Q: What does LDA give for an isolated sheet of PtSe2Br2 (C2/m) (N = 2 layers)?
A: The electron affinity χ is 5.37 eV.